Calculated properties

r2SCAN-D4//PBE0-D3(BJ) gives the gas-phase reaction Rh(EtCp)(chd) + NH3 → Rh(NH2)(chd) + EtCpH (chd: 1,3-cyclohexadiene) (remark: not checked against measurements; the saddle lies below the separated products; the barrier from the reactants' complex may be much higher) a one-step activation enthalpy at 298 K relative to the separated reactants of 139.0 kJ/mol.
ωB97M-V//PBE0-D3(BJ) predicts that the gas-phase reaction SiMe3(NMe2) + NH3 → SiMe3(NH2) + HNMe2 (remark: not checked against measurements; the barrier from the reactants' complex may be much higher) has a one-step activation enthalpy at 298 K relative to the separated reactants of 133.1 kJ/mol, a Δ‡G (one step, 298 K, 1 bar, from separated reactants) of 184 kJ/mol, a Δ‡G (one step, 500 K, 1 bar, from separated reactants) of 218 kJ/mol and a Δ‡G (one step, 700 K, 1 bar, from separated reactants) of 251 kJ/mol.